First-principles data

| formula | symmetry | method | shortest distance between two atoms [Å] |
|---|---|---|---|
| V9Mo | C2/m | r2SCAN meta-GGA | 2.531 |
| Zr2CoNi | P21/m | r2SCAN meta-GGA | 2.614 |
| Au3Sn4 | C2/m | GGA-PBEsol | 2.754 |
| CsTlF2 | C2/m | HSE06 hybrid DFT | 2.363 |
| PbZrO3 (lead zirconium oxide) | P21/c | HSE06 hybrid DFT | 2.023 |
| Ti2Ta2C3 | C2/m | r2SCAN meta-GGA | 2.111 |
| AgInSn3 | C2/m | r2SCAN meta-GGA | 2.956 |
| CsVS2 | C2/c | r2SCAN meta-GGA | 2.237 |
| Ca2Hf3O8 | C2/m | r2SCAN meta-GGA | 2.022 |
| Ca3Ni2Sn4 | C2/m | r2SCAN meta-GGA | 2.512 |
| BiBO3 | P21/c | HSE06 hybrid DFT | 1.373 |
| HfZrCoSi2 | C2/m | r2SCAN meta-GGA | 2.248 |